[HSE12s] Pd3Se4 (space group Fd-3m) (remark: without LO-TO splitting): highest Γ-point phonon frequency = 253 cm^-1
[PBEsol] Pb3GeS3Se (space group R3m) (remark: doubtful: the gap is so narrow that the bands may be crossed or inverted): calculated energy band gap = 0.08 eV
[PBEsol] CuIr7 (space group Fm-3m), ε_biax = -3% in the (001) plane, all other strains zero: elastic strain energy = 68.32 meV per atom, average in-plane stress (tensile positive) = -28.63 GPa
[PBEsol] YSc2InN4 (space group Pmmm): V/N = 12.4 Å^3/atom